We ran r²SCAN on Cu2CoSiS4 [No. 31] and found that its upper bound on the polarization switching barrier is 264 meV atom⁻¹, its upper bound on the polar well depth is 264 meV atom⁻¹, its upper limit on the intrinsic ferroelectric switching field E_sw is 72.3 MV/cm and its E_nonpolar − E_polar is 264 meV atom⁻¹.
When Cs2CdV2O6Cl2 [Cm] is calculated with r²SCAN, the upper bound on the polarization switching barrier is 402 meV atom⁻¹, the upper limit on the intrinsic ferroelectric switching field E_sw is 105 MV/cm and the E_nonpolar − E_polar is 402 meV atom⁻¹.